Calculated properties

ωB97M-V//ωB97X-D3(BJ) predicts that gaseous Ti(NEt2)⁺ (triplet, rearranged, cation of: (diethylamido)titanium) (remark: the singlet is spin-contaminated, so the true gap is probably about twice this) has an electronic energy of the singlet relative to the triplet of 0.37 eV.
ωB97M-V//ωB97X-D3(BJ) predicts that gaseous TiCl⁺ (triplet, cation of: titanium monochloride) (remark: the singlet is spin-contaminated, so the true gap is probably about twice this) has an electronic energy of the singlet relative to the triplet of 0.43 eV.
r2SCAN-D4//ωB97X-D3(BJ) gives gaseous WSCl3⁻ (triplet, anion of: trichlorosulfidotungsten) (remark: the singlet is spin-contaminated, so the true gap is probably about twice this) an electronic energy of the singlet relative to the triplet of 0.24 eV.
ωB97M-V//ωB97X-D3(BJ) predicts that gaseous WOCl2 (name: dichlorooxotungsten) (remark: the singlet is spin-contaminated, so the true gap may differ much; a ground state's spin is unsure) has an electronic energy of the singlet relative to the triplet of 0.02 eV.
ωB97M-V//ωB97X-D3(BJ) predicts that gaseous HfF(NH3)⁻ (triplet, anion of: amminefluorohafnium) (remark: the singlet is spin-contaminated, so the true gap is probably about twice this; a ground state's spin is unsure; more diffuse functions might bind the anion more) has an electronic energy of the singlet relative to the triplet of 0.02 eV.
ωB97M-V//ωB97X-D3(BJ) gives gaseous WO(NH2)⁻ (triplet, anion of: amidooxotungsten) (remark: the singlet is spin-contaminated, so the true gap is probably about twice this; a ground state's spin is unsure) an electronic energy of the singlet relative to the triplet of 0.35 eV.
B2GP-PLYP-D3(BJ)//ωB97X-D3(BJ) gives gaseous IrF3 (name: iridium trifluoride) (remark: the singlet is spin-contaminated, so the true gap is probably about twice this) an electronic energy of the singlet relative to the triplet of 0.39 eV.
PBE0-D3(BJ)//ωB97X-D3(BJ) predicts that gaseous RhCl(PF3) (name: chloro(trifluorophosphine)rhodium) (remark: a ground state's spin is unsure) has an electronic energy of the singlet relative to the triplet of 0.20 eV.
ωB97M-V//ωB97X-D3(BJ) gives gaseous WF3⁻ (triplet, anion of: tungsten trifluoride) (remark: the singlet is spin-contaminated, so the true gap is probably about twice this) an electronic energy of the singlet relative to the triplet of 0.37 eV.
B2GP-PLYP-D3(BJ)//ωB97X-D3(BJ) gives gaseous TaCl(NH2)⁻ (triplet, anion of: amidochlorotantalum) (remark: the singlet is spin-contaminated, so the true gap is probably about twice this; a ground state's spin is unsure) an electronic energy of the singlet relative to the triplet of 0.20 eV.
B2GP-PLYP-D3(BJ)//ωB97X-D3(BJ) predicts that gaseous TiCl3⁻ (triplet, anion of: titanium trichloride) (remark: the singlet is spin-contaminated, so the true gap is probably about twice this) has an electronic energy of the singlet relative to the triplet of 0.31 eV.
ωB97M-V//ωB97X-D3(BJ) gives gaseous TiFCl2⁻ (triplet, anion of: dichlorofluorotitanium) (remark: the singlet is spin-contaminated, so the true gap may differ much) an electronic energy of the singlet relative to the triplet of 0.20 eV.
B2GP-PLYP-D3(BJ)//ωB97X-D3(BJ) gives gaseous Te(SiMe3)⁺ (triplet, cation of: (trimethylsilyl)tellurium) (remark: the singlet is spin-contaminated, so the true gap is probably about twice this) an electronic energy of the singlet relative to the triplet of 0.37 eV.
ωB97M-V//ωB97X-D3(BJ) predicts that gaseous AgF2⁺ (triplet, cation of: silver difluoride) (remark: the singlet is spin-contaminated, so the true gap is probably about twice this; a ground state's spin is unsure) has an electronic energy of the singlet relative to the triplet of 0.01 eV.
PBE0-D3(BJ)//ωB97X-D3(BJ) predicts that gaseous W(C6H6) (name: (benzene)tungsten) (remark: the singlet is spin-contaminated, so the true gap may differ much; a ground state's spin is unsure) has an electronic energy of the singlet relative to the triplet of 0.14 eV.
B2GP-PLYP-D3(BJ)//ωB97X-D3(BJ) predicts that gaseous MoH2Cl3⁺ (triplet, rearranged, cation of: trichlorodihydridomolybdenum) (remark: the singlet is spin-contaminated, so the true gap is probably about twice this) has an electronic energy of the singlet relative to the triplet of 0.30 eV.
PBE0-D3(BJ)//ωB97X-D3(BJ) predicts that gaseous Zr(NMe2)⁻ (triplet, anion of: (dimethylamido)zirconium) (remark: the singlet is spin-contaminated, so the true gap is probably about twice this) has an electronic energy of the singlet relative to the triplet of 0.21 eV.
B2GP-PLYP-D3(BJ)//ωB97X-D3(BJ) gives gaseous NiI⁺ (triplet, cation of: nickel monoiodide) (remark: the singlet is spin-contaminated, so the true gap is probably about twice this; a ground state's spin is unsure; an electronic state is unsure) an electronic energy of the singlet relative to the triplet of -0.43 eV.
ωB97M-V//ωB97X-D3(BJ) gives gaseous NiCp⁻ (triplet, anion of: (cyclopentadienyl)nickel) (remark: the singlet is spin-contaminated, so the true gap is probably about twice this; a ground state's spin is unsure) an electronic energy of the singlet relative to the triplet of 0.06 eV.
r2SCAN-D4//ωB97X-D3(BJ) predicts that gaseous TiHCl (name: chlorohydridotitanium) (remark: the singlet is spin-contaminated, so the true gap is probably about twice this) has an electronic energy of the singlet relative to the triplet of 0.44 eV.
r2SCAN-D4//ωB97X-D3(BJ) gives gaseous RhF2(OH) (name: difluoro(hydroxo)rhodium) an electronic energy of the singlet relative to the triplet of 0.42 eV.
r2SCAN-D4//ωB97X-D3(BJ) gives gaseous TaBr2⁻ (triplet, anion of: tantalum dibromide) (remark: the singlet is spin-contaminated, so the true gap is probably about twice this; a ground state's spin is unsure) an electronic energy of the singlet relative to the triplet of -0.07 eV.
B2GP-PLYP-D3(BJ)//ωB97X-D3(BJ) gives gaseous Mo(CO)(CNMe) (name: carbonyl(methyl isocyanide)molybdenum) (remark: the singlet is spin-contaminated, so the true gap is probably about twice this; a ground state's spin is unsure) an electronic energy of the singlet relative to the triplet of 0.14 eV.
PBE0-D3(BJ)//ωB97X-D3(BJ) predicts that gaseous WCl3(OH) (name: trichloro(hydroxo)tungsten) (remark: the singlet is spin-contaminated, so the true gap is probably about twice this) has an electronic energy of the singlet relative to the triplet of 0.32 eV.